Simulation summary

Compound  Space group  Case  Functional  Remark  Isotropic component of the aluminum-27 hyperfine interaction [MHz]  Axial part b of the aluminum-27 hyperfine interaction (A∥ = A_iso + 2b) [MHz]
wurtzite AlN  P63mc  Si on Al's site next to Zn on Al's site, charge +1, spin 1/2, about C1 symmetry, nucleus: Al with 4 N at 1.87 to 1.91 Å, 1.91 Å from the atom with the most spin  PBEsol on HSE06 geometries  the isotropic part lacks core polarization  -15.1  0.50
alpha-Al2O3  R-3c  interstitial Ni, charge +1, spin 1/2, about Ci symmetry, nucleus: Al with 6 O at 1.84 to 1.97 Å, 3.67 Å from the atom with the most spin, mean of 2 alike  PBEsol on HSE06 geometries  the isotropic part lacks core polarization  4.75  0.70